Compound	Space group	Case	Functional	Result
Y2SbSe	R-3m	-	HSE06 hybrid DFT	formation enthalpy -1.70 eV/atom
Na2LaBiTeS3	Pm	-	r2SCAN meta-GGA	direction-averaged optical dielectric constant 6.709; directionally averaged long-wavelength refractive index 2.590
MoV2	Fd-3m	-	HSE06 hybrid DFT	calculated E_gap 0.00 eV
AuSnAs	R3m	-	PET-OMat-S (machine-learned potential)	mean atomic volume 31.3 Å³ per atom
CaAuMnSi2	I-4m2	-	r²SCAN+rVV10	total magnetic moment per atom 0.79 Bohr magnetons per atom
chalcopyrite zinc tin nitride	I-42d	at a pressure of 2.5 GPa	evGW0@r²SCAN	calculated minimum direct band gap 1.034 eV
In2Ga3NAs4	R3m	+3% isotropic strain within the (0001) plane	DFT-LDA	elastic strain energy 17.89 meV atom⁻¹; average in-plane normal stress (+ tensile, − compressive) 4.167 GPa
zinc-blende AlP	F-43m	-3% biaxial strain in the (111) plane	GFN1-xTB (tight binding)	mean atomic volume 20.6 Å³ per atom